Computed values

Calculations on a near-interface V_O–H defect in the Al2O3/GaN(0001) stack (a-Al2O3/GaN(000-1) N-face, interface 2, 1.1 Å into the a-Al2O3) with HSE06 (remark: one site in one model; the defect moves or rebonds away from this site; a lower structure may be missing; the passivant doesn't stay bonded at the defect; includes a wider rearrangement of the stack; its depth differs with its charge; not checked against measurements) yield an energy required to remove the H atom to a free neutral atom at fixed defect charge +2 of -0.39 eV. Calculations on defect complex of C_O and H near the interface of amorphous Al2O3 on amorphous InGa3Zn2O8 (at a depth of 1.0 Å in amorphous InGa3Zn2O8 from interface 1) with HISS (remark: one site in one model; includes a wider rearrangement of the stack; not checked against measurements) yield an energy required to remove the H atom to a free neutral atom at fixed defect charge 0 of 2.84 eV and a binding energy Eb referenced to an isolated H atom, positive for a bound state, for the Fermi level at the conduction band minimum of amorphous InGa3Zn2O8 of 3.92 eV. Calculations on oxygen vacancy with incorporated hydrogen near the interface between amorphous HfO2 and the amorphous Al2O3 beneath it (at a depth of 5.5 Å in amorphous HfO2 from interface 1) with HSE06 (remark: one site in one model; includes a wider rearrangement of the stack; not checked against measurements) yield an energy required to remove the H atom to a free neutral atom at fixed defect charge +1 of 3.64 eV and a binding energy Eb referenced to an isolated H atom, positive for a bound state, for the Fermi level at the conduction band minimum of amorphous HfO2 of 2.24 eV. With r2SCAN, we obtain for the Ga vacancy-H complex in the near-interface region of Si3N4 on polar faces of Al0.25Ga0.75N (cation-polar (0001) Al0.25Ga0.75N/Si3N4 interface #1, site 3.2 Å into Al0.25Ga0.75N) (remark: one site in one model; not checked against measurements) an energy required to remove the H atom to a free neutral atom at fixed defect charge 0 of 4.76 eV, an energy required to remove the H atom to a free neutral atom at fixed defect charge -1 of 4.89 eV, an energy required to remove the H atom to a free neutral atom at fixed defect charge -2 of 4.92 eV, a binding energy relative to an isolated H atom with the Fermi level at midgap of Al0.25Ga0.75N (positive = bound) of 4.92 eV and a binding energy relative to an isolated H atom with the Fermi level at the conduction band minimum of Al0.25Ga0.75N (positive = bound) of 3.92 eV. Calculations on the V_Si-H complex near the interface of SiO2 on polar 4H-SiC faces (d = 0.7 Å into 4H-SiC, interface 1: SiO2/Si-face 4H-SiC(0001)) with r2SCAN (remark: one site in one model; includes a wider rearrangement of the stack; its rebonding leaves an atom further out short of a bond; a broken-symmetry spin state; not checked against measurements) yield an energy required to remove the H atom to a free neutral atom at fixed defect charge -1 of 4.04 eV. With HISS, we obtain for C on O's site with added H near the interface of amorphous Al2O3 on amorphous InGaZnO4 (3.5 Å into the amorphous InGaZnO4 from interface 2) (remark: one site in one model; includes a wider rearrangement of the stack; an unsure charge correction; the passivant doesn't stay bonded at the defect; not checked against measurements) an energy released on binding a free H atom, with the Fermi level at the valence-band maximum of amorphous InGaZnO4 of 5.52 eV and an E_bind of H (isolated-atom reference, positive = stable against loss of the atom), EF at mid-gap of amorphous InGaZnO4 of 3.74 eV. Calculations on an O vacancy–H complex near the amorphous Al2O3/bixbyite In2O3(001) interface (at a depth of 0.0 Å in amorphous Al2O3 from interface 2) with HISS (remark: one site in one model; the defect moves or rebonds away from this site; the passivant doesn't stay bonded at the defect; its depth differs with its charge; not checked against measurements) yield a H removal energy referenced to the free atom at EF = Ev + Eg of bixbyite In2O3 (positive if bound) of 3.02 eV. Calculations on an As vacancy with added H near the interface of Al2O3 on cation-terminated In0.5Ga0.5As(001) (4.9 Å into the In0.5Ga0.5As from interface 1, the upper cation-terminated (001) face of In0.5Ga0.5As against Al2O3) with r2SCAN (remark: one site in one model; not checked against measurements) yield an energy required to remove the H atom to a free neutral atom at fixed defect charge +2 of 3.15 eV. Calculations on N on O's site with added H near the interface of amorphous SiO2 on amorphous InGaZnO4 (model 2) (1.5 Å into the amorphous InGaZnO4 from interface 1) with HISS (remark: one site in one model; the defect moves or rebonds away from this site; an unsure charge correction; the passivant doesn't stay bonded at the defect; a nearby site is lower; a lower state of another sort isn't counted; includes a wider rearrangement of the stack; its depth differs with its charge; not checked against measurements) yield an energy required to remove the H atom to a free neutral atom at fixed defect charge +4 of 3.08 eV and an E_bind of H (isolated-atom reference, positive = stable against loss of the atom), EF at mid-gap of amorphous InGaZnO4 of 3.83 eV. Calculations on a germanium dangling bond with three germanium neighbors after hydrogen addition, close to the interface of GeO2 with Ge(001) (in the germanium, 1.4 Å away from interface 2) with HISS (remark: one site in one model; a lower structure may be missing; not checked against measurements) yield an energy required to remove the H atom to a free neutral atom at fixed defect charge 0 of 2.95 eV, a H binding energy with respect to the isolated atom, Fermi energy at the valence-band edge of Ge (positive if binding is favourable) of 2.95 eV, a binding energy Eb with respect to a free H atom (EF at Ge mid-gap, Eb > 0 if bound) of 2.84 eV and a binding energy relative to an isolated H atom with the Fermi level at the Ge conduction band minimum (positive = bound) of 2.38 eV. With r2SCAN, we obtain for defect complex of N_O and H near the interface of amorphous HfO2 on amorphous In3GaZn2O8 (at a depth of 0.5 Å in amorphous In3GaZn2O8 from interface 1) (remark: one site in one model; includes a wider rearrangement of the stack; its depth differs with its charge; the passivant doesn't stay bonded at the defect; a nearby site is lower; a lower state of another sort isn't counted; not checked against measurements) an energy required to remove the H atom to a free neutral atom at fixed defect charge +4 of 3.60 eV. With HISS, we obtain for a near-interface V_O–H defect in the m-HfO2(001)/a-SiO2 stack (1.5 Å from interface 1, on the monoclinic HfO2 side) (remark: one site in one model; the defect moves or rebonds away from this site; includes a wider rearrangement of the stack; not checked against measurements) an energy required to remove the H atom to a free neutral atom at fixed defect charge -1 of 3.27 eV and a binding energy (positive if bound) relative to a free H atom (Fermi level at the CBM of monoclinic HfO2) of 2.70 eV. With r2SCAN, we obtain for an O vacancy with added H near the interface of amorphous La2O3 on amorphous SiO2 (3.1 Å into the amorphous La2O3 from interface 1) (remark: one site in one model; a lower electronic state wasn't relaxed; not checked against measurements) an energy required to remove the H atom to a free neutral atom at fixed defect charge -1 of 3.48 eV and a binding energy Eb referenced to an isolated H atom, positive for a bound state, for the Fermi level at the conduction band minimum of amorphous La2O3 of 3.48 eV. Calculations on H at an O vacancy near the interface of SiO2 with Si-strained Si0.75Ge0.25(001) (in the Si0.75Ge0.25, 0.3 Å away from interface 1) with HSE06 (remark: one site in one model; not checked against measurements) yield an energy required to remove the H atom to a free neutral atom at fixed defect charge 0 of 1.67 eV, an Eb vs. free H atom (EF = EV of Si0.75Ge0.25, positive when bound) of 2.24 eV, a binding energy relative to an isolated H atom with the Fermi level at midgap of Si0.75Ge0.25 (positive = bound) of 1.78 eV and a binding energy relative to an isolated H atom with the Fermi level at the conduction band minimum of Si0.75Ge0.25 (positive = bound) of 1.93 eV. Calculations on B on Si's site with added H near the interface of pseudomorphic Si0.75Ge0.25 on Si(001) (in the silicon, 7.5 Å away from interface 1) with HISS (remark: one site in one model; not checked against measurements) yield an Eb vs. free H atom (EF = EV of Si0.75Ge0.25, positive when bound) of 2.27 eV, a binding energy relative to an isolated H atom with the Fermi level at midgap of Si0.75Ge0.25 (positive = bound) of 1.69 eV and a binding energy relative to an isolated H atom with the Fermi level at the conduction band minimum of Si0.75Ge0.25 (positive = bound) of 1.10 eV. Calculations on an arsenic vacancy with H added, close to the interface between Al2O3 and As-terminated GaAs(001) (interface 1 (Al2O3 on the upper As-terminated GaAs(001) face), 0.7 Å into the GaAs) with HSE06 (remark: one site in one model; the defect moves or rebonds away from this site; includes a wider rearrangement of the stack; its depth differs with its charge; not checked against measurements) yield an energy required to remove the H atom to a free neutral atom at fixed defect charge +1 of 2.17 eV, an energy required to remove the H atom to a free neutral atom at fixed defect charge 0 of 3.28 eV and an Eb vs. free H atom (EF = EV of GaAs, positive when bound) of 3.28 eV.